Calculated properties

| Compound | System | Functional | Pd–N(amine) Wiberg bond index | Lowest Pd–H2O bond order (Wiberg) | Largest Wiberg index between palladium and any aqua ligand |
|---|---|---|---|---|---|
| Pd(NH2OH)(H2O)3²⁺ (aq) | square planar, singlet, ligand bound by 1 amine N, protonated at O on N; ligand, in any protonation state: hydroxylamine | ωB97M-V/SMD//B3LYP-D4 with no outer waters | 0.50 | 0.26 | 0.31 |